First-principles data

With SevenNet-l3i5 (machine-learned potential), we obtain for ordered PtSi0.5Ge1.5 (Pn-3m, #224) a formation energy per atom of -0.3 eV per atom. With r2SCAN, we obtain for In1 Zn1 (Fd-3m, #227) a formation energy per atom of 0.2 eV per atom. With PBEsol, we obtain for Hf2GeSiO8 (Cmm2) a formation energy per atom of -2.9 eV per atom. Calculations on RbBaSb (F-43m) with PBEsol yield a formation energy per atom of -0.7 eV per atom. Calculations on Ca1 La2 Zn1 (P4mm, #99) with LDA (remark: doubtful: it includes the strain energy of another functional's geometry) yield a formation energy per atom of -0.1 eV per atom. With r2SCAN, we obtain for CuGeAs2 (I-42d) a formation energy per atom of 0.0 eV per atom. Calculations on Br5 Cl1 Hf1 Rb2 (I4mm, #107) with r2SCAN yield a formation energy per atom of -2.0 eV per atom. With LDA, we obtain for As2 S1 Se2 (R-3m, #166) a formation energy per atom of -0.2 eV per atom. Calculations on Ir1 Rh1 Ti4 (P4/mmm, #123) with PBEsol yield a formation energy per atom of -0.7 eV per atom. Calculations on Hf2 Pt1 S8 Sn1 (P3m1, #156) with optB88-vdW (remark: doubtful: it includes the strain energy of another functional's geometry) yield a formation energy per atom of -1.2 eV per atom. With SG4, we obtain for CdHg2SnTe4 (I-4) a formation energy per atom of -0.1 eV per atom. With r2SCAN+SOC, we obtain for InGa2Al (Pmmm) (remark: doubtful: it includes the strain energy of another functional's geometry) a formation energy per atom of 0.1 eV per atom. Calculations on S1 Se7 Sn3 Ti1 (P3m1, #156) with HSE06+D3(BJ) yield a formation energy per atom of -0.7 eV per atom. Calculations on NaSrSb (F-43m) with PBEsol yield a formation energy per atom of -0.8 eV per atom. Calculations on Au1 Cu2 Se4 V1 (P-42m, #111) with LDA (remark: doubtful: it includes the strain energy of another functional's geometry) yield a formation energy per atom of -0.3 eV per atom. Calculations on As2 O2 S1 (C2/c, #15) with PBEsol yield a formation energy per atom of -0.7 eV per atom. Calculations on rubidium sulfide (P4_2/mnm, #136) with HSE06 yield a formation energy per atom of -1.0 eV per atom. In experiments on Rb2S (Fm-3m), the formation enthalpy is -348.3 kJ/mol (298 K). With PBEsol+D3(BJ), we obtain for ordered Sr0.5Ca0.5SnO3 (Amm2, #38) a formation energy per atom of -2.4 eV per atom. With PBEsol, we obtain for In1 Ni2 Sn1 (Cmcm, #63) a formation energy per atom of -0.1 eV per atom. Calculations on La4 O4 S1 Te1 (Cmmm, #65) with SevenNet-0 (machine-learned potential) yield a formation energy per atom of -3.1 eV per atom. Calculations on Br6 Li2 Ru1 (R-3, #148) with r2SCAN (remark: doubtful: it includes the strain energy of another functional's geometry) yield a formation energy per atom of -1.1 eV per atom. With r2SCAN, we obtain for Hf2 Lu1 Nb1 O8 (I-4, #82) a formation energy per atom of -3.6 eV per atom. With PBEsol, we obtain for Br3 K2 Na1 (I4/mmm, #139) a formation energy per atom of -1.8 eV per atom. With r2SCAN, we obtain for O8 Sn3 Zr1 (Pmmm, #47) a formation energy per atom of -2.3 eV per atom. With vdW-DF-cx, we obtain for Ca1 Ir2 Si1 Sn1 (I4mm, #107) a formation energy per atom of -0.7 eV per atom. Calculations on Mo2GaC (R3m) with PBEsol yield a formation energy per atom of -0.2 eV per atom. With LAK, we obtain for C3 Ge4 Si1 (P3m1, #156) (remark: doubtful: it includes the strain energy of another functional's geometry) a formation energy per atom of 0.5 eV per atom. With PET-OMAD-S+D3(BJ) (machine-learned potential), we obtain for Cs4SSe (R-3m) a formation energy per atom of -1.2 eV per atom. With PBEsol, we obtain for ordered Na0.5Li0.5CaAs0.5P0.5 (Pm, #6) (2/2 superlattice) a formation energy per atom of -0.9 eV per atom. Calculations on Ca4NSbTe (Cmcm) with LDA yield a formation energy per atom of -1.4 eV per atom. With r2SCAN+D3(BJ), we obtain for S2 Se4 V1 Zr2 (P3m1, #156) a formation energy per atom of -1.4 eV per atom. Calculations on Ni1 Si1 Y1 (P4/nmm, #129) with PET-OMat-S (machine-learned potential) yield a formation energy per atom of -0.8 eV per atom.